Calculated properties

We ran r2SCAN+rVV10 on AgBiSbS₄ (space group Imma) and found that its mean imaginary part of the interband dielectric function from 800 to 2500 nm is 2.4. When MoFe2Ni (space group I-4m2) is calculated with DFT (r2SCAN), the mean imaginary part of the interband dielectric function from 800 to 2500 nm is 40. When SrCa3Ni (space group Pm-3m) is calculated with DFT (r2SCAN), the mean imaginary part of the interband dielectric function from 800 to 2500 nm is 24. We ran DFT (r2SCAN) on ScCoGa₂ (space group Cmcm) and found that its mean imaginary part of the interband dielectric function from 800 to 2500 nm is 28. When AgBi₂SnSe₄ (space group P2/m) is calculated with r2SCAN+rVV10, the mean imaginary part of the interband dielectric function from 800 to 2500 nm is 17. We ran DFT (r2SCAN) on Mg₂Pt₉In (space group P4/mmm) and found that its mean imaginary part of the interband dielectric function from 800 to 2500 nm is 35. We ran DFT (r2SCAN) on La2NiSi2 (space group C2/m) and found that its mean imaginary part of the interband dielectric function from 800 to 2500 nm is 27. We ran DFT (r2SCAN) on Hf₅Ru₄Cu (space group P4/mmm) and found that its mean imaginary part of the interband dielectric function from 800 to 2500 nm is 27. When Sc₅Ru₄Ge (space group P4/mmm) is calculated with DFT (r2SCAN), the mean imaginary part of the interband dielectric function from 800 to 2500 nm is 22. When Y₈CAs₃Te₄ (space group R-3m) is calculated with r2SCAN+rVV10, the mean imaginary part of the interband dielectric function from 800 to 2500 nm is 3.4. When LuNiGe₂ (space group Cmcm) is calculated with DFT (r2SCAN), the mean imaginary part of the interband dielectric function from 800 to 2500 nm is 30. We ran DFT (r2SCAN) on Pt₂AgZn₂ (space group P4/mbm) and found that its mean imaginary part of the interband dielectric function from 800 to 2500 nm is 29. When Ag₂AuSnS₄ (space group I-42m) is calculated with DFT (r2SCAN), the mean imaginary part of the interband dielectric function from 800 to 2500 nm is 5.5. We ran DFT (r2SCAN) on TmFe₂Si₂ (space group I4/mmm) and found that its mean imaginary part of the interband dielectric function from 800 to 2500 nm is 27. We ran DFT (r2SCAN) on CrMn2Ni (space group P4/mmm) and found that its mean imaginary part of the interband dielectric function from 800 to 2500 nm is 21. We ran DFT (r2SCAN) on Pd₂Ag₂AuIn₂ (space group C2/m) and found that its mean imaginary part of the interband dielectric function from 800 to 2500 nm is 33.